{"formula": "oxygen vacancy near the a-Al₂O₃/a-InGaZn₄O₇ interface", "case": "layer: amorphous Al₂O₃, distance from interface 1: 0.2 Å, bonded atoms: 1 Al + 1 Ga + 2 Zn", "xc": "TASK", "remark": "one site in one model; a nearby site is lower; a lower state of another sort isn't counted; not converged with the cell's size; a lower structure may be missing; the same calculation in HSE06 missed its lab check", "+2/0 trap level above the valence band edge of amorphous InGaZn₄O₇ [eV]": 1.81}
{"formula": "an O vacancy with added N near the interface of amorphous HfO2 on amorphous InGaZn4O7", "case": "1.0 Å into the amorphous HfO2 from interface 1", "xc": "HISS", "remark": "one site in one model; the glass itself may hold the carrier; includes a wider rearrangement of the stack; the same calculation in HSE06 missed its lab check", "+2/+1 trap level above the valence band edge of amorphous InGaZn₄O₇ [eV]": 2.61, "+1/-1 trap level above the valence band edge of amorphous InGaZn₄O₇ [eV]": 2.74}